Computed values

FeBi8Sb3S16Br4 [P-1, #2] by r2SCAN+rVV10 → max. atomic moment 3.75 μB, μ0M 0.00 T, energetic preference for ferromagnetism over the lowest-lying alternative ordering -6 meV per magnetic atom
ZrMnFe [Cmcm] by r²SCAN → volume per atom 15 Å3/atom
Ga36AsN35 [P3m1, #156] by r2SCANh → net spin moment 0.0 μB per atom
alpha-SrSiO3 [C2/c, #15], (10-1) surface plane by G₀W₀@r2SCAN, with the vacuum from r2SCAN → G0W0 electron affinity of the most stable surface 1.31 eV, ionisation potential of the most stable crystal face from one-shot GW 9.15 eV